At the RPBE level, MgCu2-type CaAl<sub>2</sub> (remark: not checked against measurements) shows a product ρλ of resistivity and mean free path (constant mean free path) of 11.6 ×10⁻¹⁶ Ω m².
According to LAK, Ni<sub>3</sub>Sb in No. 59 (geometry optimized at the r²SCAN level, axis convention a < c < b) has a product ρλ of resistivity and mean free path (constant mean free path, along a) of 6.80 ×10⁻¹⁶ Ω m², a product ρλ of resistivity and mean free path (constant mean free path, along b) of 11.3 ×10⁻¹⁶ Ω m², a product ρλ of resistivity and mean free path (constant mean free path, along c) of 8.70 ×10⁻¹⁶ Ω m² and a product ρλ of resistivity and mean free path (constant mean free path, from the conductivity's mean over directions) of 8.56 ×10⁻¹⁶ Ω m².
At the r2SCAN + SOC level, BeIr<sub>5</sub>Mg<sub>2</sub>B<sub>2</sub> in No. 127 (relaxed using the r2SCAN functional) shows a product ρλ of resistivity and mean free path (constant mean free path, along a) of 29.3 ×10⁻¹⁶ Ω m², a product ρλ of resistivity and mean free path (constant mean free path, along c) of 6.82 ×10⁻¹⁶ Ω m² and a product ρλ of resistivity and mean free path (constant mean free path, from the conductivity's mean over directions) of 14.0 ×10⁻¹⁶ Ω m².
According to HSE06, rock-salt HgTe in Fm-3m (r2SCAN structure) (remark: without dispersion, so weakly bound layers or chains may lie too far apart; the lattice has imaginary phonons at 295 K in one or more functionals) has a product ρλ of resistivity and mean free path (constant mean free path) of 12.6 ×10⁻¹⁶ Ω m².